| formula | space group | system | method | result |
|---|---|---|---|---|
| Ag2SnS2Te | Cmc21 | +1.5% uniaxial strain along [100] | HSE | a-axis length 12.70 Å; b 7.383 Å; lattice parameter c 7.085 Å; mass per unit volume 5.263 g cm⁻³; nearest-neighbor distance averaged over all atoms 2.512 Å; smallest first-neighbour distance of sulfur 2.381 Å |
| Hf$_{3}$VCo$_{4}$ | No. 123 | +1% biaxial strain in the (001) plane | GGA-PBEsol | total magnetic moment per atom 0.5 Bohr magnetons per atom |
| In3BN2P2 | P3m1 | at 3 GPa | r²SCAN | DOS within ~0.2 eV of E$_{F}$ 0.079 states/eV per atom |
| Sr2SnO4 | P42/ncm | -1% uniaxial strain along [001] | GGA-PBEsol | 50th-percentile optical transition energy 8.440 eV; E$_{strain}$ 0.749 meV atom⁻¹; tension-positive uniaxial stress -1.502 GPa |
| TlNaZn$_{3}$O$_{4}$ | No. 8 | - | r²SCAN | heat of formation -1.4 eV per atom |
| Sc$_{2}$RuAu | No. 225 | - | GGA-PBEsol | DOS within ~0.2 eV of E$_{F}$ 0.563 states/eV per atom; mean carrier speed at the Fermi energy 5.787 10⁵ m/s; G$_{H}$ 33.60 GPa; Hill-averaged Young's modulus 93.35 GPa; elastic stiffness c11 160.9 GPa; elastic stiffness c12 129.8 GPa |
| Li2YAsO4 | P2/m | - | r²SCAN | heat of formation -2.2 eV per atom |
| PtTl$_{2}$F$_{6}$ | No. 164 | - | BEEF-vdW | softest optical mode frequency at q = 0 (negative if unstable) 25.58 1/cm |
| MgHg$_{5}$SeTe$_{5}$ | No. 156 | - | SCAN0 | theoretical minimum direct band gap 0.757 eV |
| Ru$_{7}$Co | No. 225 | +0.8% biaxial strain in the (001) plane | HSE | DOS within ~0.2 eV of E$_{F}$ 0.798 states/eV per atom; E$_{strain}$ 3.154 meV atom⁻¹; avg. in-plane stress (+ = tension) 4.727 GPa |
| SrO$_{2}$ (strontium peroxide) | No. 62 | +1.6% biaxial strain in the (001) plane, other dimensions held | TPSSh | reflectivity R(λ = 589 nm) 6.434 %; index of refraction at 589 nm 1.680; imaginary refractive index (589 nm) 0.000; index of refraction at 193 nm 1.854; imaginary refractive index (193 nm) 0.136 |
| Pd$_{7}$Ge | No. 225 | - | PET-OMat-S (machine-learned potential) | softest optical mode frequency at q = 0 (negative if unstable) -28.84 1/cm |
| Dy4SiSe3 | I4/mmm | - | HLE17 | theoretical band gap 0.0 eV |
| Pb$_{3}$Sn$_{2}$ZnS$_{6}$ | No. 12 | - | r²SCAN | atomic volume 25 A^3/atom |
| CO$_{2}$ (carbon dioxide) | No. 62 | - | HSE06+D3 | softest optical mode frequency at q = 0 (negative if unstable) 51.39 1/cm |
| Rb$_{3}$NiH$_{6}$ | No. 225 | - | GGA-PBEsol | VRH Poisson's ratio 0.276; v$_{L}$ (polycrystal) 3.217 km/s; shear sound speed (polycrystalline) 1.790 km/s; θ$_{D}$^el 237.2 K |